Simulation summary

At the DFT (LDA) level, Ta3Mo (space group P4/mmm) (-1.5% biaxial strain in the (001) plane) shows a lowest optical phonon at the zone centre (negative if imaginary) of 132.4 cm⁻¹.
At the DFT (PBE) level, B1 CrN (remark: not the ground state) shows a net magnetic moment of 1.25 μB/atom.